Calculated properties

As1 Ga2 In3 Sb4 (R3m) by DFT (LDA) (remark: without LO-TO splitting) -> highest optical phonon frequency at Γ 243 cm⁻¹
foordite tin niobate, ε_[100] = -3.6%, uniaxial by DFT (r2SCAN) (remark: without LO-TO splitting) -> highest optical phonon frequency at Γ 893 cm⁻¹